DFT results

Task: estimate the r²SCAN+rVV10 result for Cd8Zn23CoTe32 (P-42m).
Answer: net spin moment 0.00 μ_B/atom

Task: estimate the r²SCAN+rVV10 result for Ca3Pd2Bi3 (Cmcm).
Answer: incompressibility 58 GPa

Task: estimate the r2SCAN result for PrPt$_{4}$B (praseodymium platinum boride) (P6/mmm).
Answer: density 15.55 g cm⁻³, decomposition energy ΔE$_{d}$ (compound minus competing phases) 3 meV per atom and density of states at the Fermi energy 0.28 per eV per atom

Q: What does r2SCAN give for Sr$_{8}$Rh$_{16}$B$_{16}$F (C2) (treated as non-magnetic)?
A: The heat of formation is -0.67 eV atom⁻¹.

Q: What does r2SCAN give for the Ti-Pd-Zn compound TiPd$_{2}$Zn (I4/mmm)?
A: The cell volume per atom is 14.5 Å3/atom.

Task: estimate the r²SCANh result for La$_{8}$InAl$_{7}$O$_{24}$ (lanthanum indium aluminum oxide) (R$\bar{3}$) (treated as non-magnetic).
Answer: cell volume per atom 11.2 Å3/atom

Task: estimate the r2SCAN result for Hg$_{3}$(AsO$_{4}$)(BO$_{3}$) (Pna2$_{1}$).
Answer: cell volume per atom 14.1 Å3/atom

Task: estimate the HSE06 result for Ba$_{24}$Sc$_{23}$AlO$_{60}$ (barium scandium aluminum oxide) (Pm).
Answer: computed energy gap including spin-orbit interaction 4.10 eV